{"formula": "cesium bismuth selenide (CsBi4Se7)", "sg": "#12", "xc": "r2SCAN+rVV10", "volume [Å3/atom]": 33}
{"formula": "V2GaC", "sg": "P63/mmc", "case": "(0001) surface", "xc": "the study of adsorption in HSE06+D4 (starting from r2SCAN's structures)", "H adsorption energy (HSE06+D4) [eV]": -1.27, "Cl adsorption energy (HSE06+D4) [eV]": -3.03, "HSE06-D4 adsorption energy of H relative to that of Cl [eV]": 1.76}
{"formula": "Ca3Zn2Ga", "sg": "C2/c", "xc": "r2SCAN meta-GGA", "mean formation energy of a set of vacancies [eV]": 1.19}
{"formula": "zinc telluride (ZnTe)", "sg": "#181", "case": "copper on the zinc site", "xc": "the study of a defect (r2SCAN+rVV10, against HSE06's band edges)", "defect formation energy for a midgap Fermi level, minimized over the allowed atomic chemical potentials [eV]": -0.03}